At the HSE06 level, the (001) surface plane of scheelite DyO4V (5.6 Å thick film) shows an electron affinity (EA) of 3.67 eV.

At the SevenNet-l3i5 (machine-learned potential) level, the (010) surface of AgCu5 (space group Cmmm) (21.9 Å film) shows a surface energy γ of 1.60 J/m².